The band of the bend of OH bonded to Si (mixed with the Si-O stretch of OH bonded to Si; motion of the slab's own bonds; the lower in wavenumber of 2 such; 2 modes per cell) at the reacting site before the step O-Hf(C5H5)(OH)2* + H2O → O-Hf(OH)3* + CpH (earlier: HfCp(NMe2)3 binds at O-H and loses NMe2 as HNMe2, then H2O replaces the grafted group's NMe2 with OH, releasing HNMe2 (twice)) on alpha-cristobalite SiO$_{2}$ (101) surface carrying 4.9 × 10¹⁴ single silanols/cm² (A$_{cell}$ = 1.6 nm²) was studied in rev-vdW-DF2 (remark: not checked against measurements), where its IR band intensity per simulation cell (electric field along the surface normal) equals 4.1 km/mol.